DFT results

Task: estimate the RPBE//r²SCAN+rVV10 result for the reaction SbH3(g) → SbH2* + H* (dissociative adsorption; SbH2 goes to the In atom and H to the As atom) at two bonded surface atoms (bare In and bare As) on clean (110)-oriented InAs surface (1.57 nm² cell) (remark: not checked against measurements).
Answer: adsorption energy prior to reaction, negative for binding -0.03 eV, E(product) − E(separated reactants) 0.04 eV and energy of reaction from isolated reactants to product, at the best site identified -0.33 eV

Q: What does transition-state theory on r²SCAN+rVV10 give for the reaction Ti-O + CH3OH → Ti-OCH3 + H-O of one molecule with one Ti-O bond in amorphous TiO2 (at one 1.97 Å bond picked as typical, with the attacked Ti bonded to 6 O, and the leaving O to 3 Ti at angles of 102° and 145° to the bond) (remark: not checked against measurements; a learned potential made the glass; other bonds change too; may be several orders of magnitude too high; the search is unsure in glasses with a metal; the attacked bond doesn't fully break; no tunnelling or back reaction)?
A: The common logarithm of the rate per bond in s⁻¹ at sorption equilibrium with 1 bar of gas at 25 °C is -53.9.

Q: What does r²SCAN+rVV10//rev-vdW-DF2 give for the reaction Pt(CH2CHCH2)2* → Pt(CH2CHCH2)(CH2CHCH)* + H* on Si-terminated PtSi(011) (axes b < a < c) precovered with 3.8 N(CH3)2 per nm² (1.58 nm² cell) (remark: the same calculation in rev-vdW-DF2 missed its lab check on clean surfaces' barriers; it binds differently on the clean surface)?
A: The ETS(covered) − ETS(clean), both relative to the gas phase is 2.60 eV.

Q: What does PBE0-D3(BJ) on r²SCAN+rVV10 geometries give for the reaction Si-O + NH3 → Si-NH2 + H-O of one molecule with one Si-O bond in CaMgSi2O6 glass (at one 1.62 Å bond picked for a low transition state, with the attacked Si bonded to 4 O, and the leaving O to 1 Si, 2 Mg and 1 Ca at angles of 77°, 96° and 147° to the bond) (remark: the same calculation in r2SCAN+rVV10 missed its lab check on reaction energies; a learned potential made the glass; other bonds change too; the search is unsure in glasses with a metal; the attacked bond doesn't fully break)?
A: The overall reaction energy from the free gas molecule and guest-free glass to the product (negative if downhill) is 0.64 eV.

Task: estimate the HSE06 (relaxed in HSE06) result for oxygen interstitial (O_i) in amorphous Ga-Zn oxide with Ga:Zn = 2:1 (at a site where it rests at charge 0 as a peroxide ion, with O bonded to Ga at 1.89 Å, Ga at 2.00 Å, Zn at 2.45 Å, and O bonded to Zn at 1.97 Å, Ga at 2.07 Å) (remark: a learned potential made the glass; not checked against measurements, and a related check on crystals missed; one site in one model).
Answer: effective correlation energy U_eff -0.83 eV

Q: What does r²SCAN+rVV10 give for the band of the antisymmetric C-H stretch of CH3 bonded to N (4 modes per cell) at the reacting site after the step SiMe3(NMe2) → SiMe3* + NMe2* on Au(111) (clean) (1.2 nm² cell) (remark: the real surface's full reconstruction is left out; the product may have lower forms)?
A: The mean internuclear distance r of the bonds taking part in the stretch is 1.099 Å and the bond-parallel Cartesian force constant k∥ between the two bonded atoms is 27.7 eV/Å².

Task: estimate the rev-vdW-DF2 result for Si2Cl6 on Ni/Si-terminated NiSi(111) with 1.3 iPr-amd nm⁻² preadsorbed (1.54 nm² cell, iPr-amd: N,N'-diisopropylacetamidinate) (remark: this method missed its lab check on clean surfaces).
Answer: adsorption energy E_ads (negative = bound) -0.62 eV

Q: What does harmonic transition-state theory on rev-vdW-DF2 give for the dissociation of SiH3I* into SiH3* and I* on the Si-terminated HfSi(210) surface (lattice parameters b < c < a) (remark: this method missed its lab check on barriers; it probably has a faster way to split; no saddle was found on the path)?
A: The log10(k_rev/s⁻¹) at 300 °C, per site at unit coverages is 11.4 and the base-10 logarithm of the reactive sticking coefficient at 300 °C is 0.0.

Task: estimate the rev-vdW-DF2//r²SCAN+rVV10 result for the reaction O-InMe2* + MeNH2 → O-InMe(NHMe)* + CH4 (co-reactant's ligand exchange; following O-H* + InMe3 → O-InMe2* + CH4; the grafted In is bonded to one O and one OH of the surface) on α-cristobalite SiO2(101) surface with 4.9 single silanol groups/nm² (1.63 nm² cell) (remark: not checked against measurements).
Answer: final-state energy with the by-product desorbed, referenced to the isolated reactants (best site found) -0.62 eV

Q: What does HSE06 on r²SCAN geometries give for a Zn atom (with a share of the trapped electrons; neighbours O at 1.95, 1.97 and 2.07 Å; nearest metal Zn at 2.48 Å; 1.73 Å from the defect) at an O vacancy (charge 0; the missing O was bonded to 4 Zn; nearest metals Zn at 1.4 Å, Zn at 1.4 Å, Zn at 1.7 Å, Zn at 3.1 Å and Zn at 3.4 Å) in a-Ga-Zn-O (cation ratio Ga:Zn = 1:2) (remark: such values missed their lab check; a learned potential made the glass)?
A: The ⁶⁷Zn C_Q is 25.4 MHz and the EFG asymmetry parameter η is 0.09.

Task: estimate the DFT (r2SCAN) result for Ge-substituted Pca2₁ Hf0.75Zr0.25O2, 6.25% of cation sites (stress-free, one quasi-random Hf23Zr7Ge2O64 cell, uniform polarization reversal with oxygen crossing the cation planes, through Pbcm) (remark: the same calculation in r2SCAN+rVV10 missed its lab check; real films switch at far lower fields).
Answer: Ec (intrinsic, max. path slope, forward) 19.8 MV/cm and intrinsic coercive field from max. dE/dP along the path, backward switching 19.9 MV/cm

Task: estimate the DFT (r2SCAN) result for an added Ir atom in a-AlN (charge 0, mean over cells' lowest sites) (remark: not checked against measurements; a learned potential made the glass).
Answer: solution energy referenced to bulk Ir 2.30 eV and solution energy relative to an isolated Ir atom -4.80 eV

Task: estimate the r²SCAN ΔSCF on HSE06 geometries result for a Si atom (bonded to 4 O at 1.60 to 1.64 Å; 5.2 Å from the defect's centre; 3.5 Å into the amorphous SiO2 from the interface) at interstitial H (charge +1; at the interface) in a stack of nitrided 4H-SiC(11-20)/SiO2 stack (remark: atoms' shifts narrowly missed their lab check; one small model of the interface; the frozen core made Si's shifts 12% too large in test molecules).
Answer: Si 2p CLS vs. the same atom with the defect absent 0.35 eV

Q: What does ωB97X-D3(BJ) give for the product complex of the gas-phase protolysis Ir(acac)(CO)2 + PH3 → Ir(PH2)(CO)2 + Hacac (singlet; Hacac: acetylacetone (enol), acac: acetylacetonate)?
A: The H–O distance (bond formed in the reaction) is 0.99 Å and the H-O Mayer bond order (bond formed by the reaction) is 0.91.

Task: estimate the harmonic transition-state theory on RPBE//rev-vdW-DF2 result for the reaction Si2H6* → SiH3SiH2* + H* on Ru(10-15) precovered with 2.4 Me-amd per nm² (1.69 nm² cell, Me-amd: N,N'-dimethylacetamidinate) (remark: an adsorbate has partly split; an adsorbed state may be short-lived; it may split as it lands).
Answer: log10(k1/s⁻¹), forward step, T = 200 °C 13.0, log10(k1/s⁻¹), forward step, T = 300 °C 13.1 and log10(k1/s⁻¹), forward step, T = 400 °C 13.1

Task: estimate the DFT (r2SCAN) result for S bound to the Al vacancy in NbAl3 [#139] (the lowest of the inequivalent Al sites, S next to 4 Nb and 8 Al).
Answer: S Bader charge -1.44 e and sulfur atomic volume V from Bader partitioning 19.3 Å^3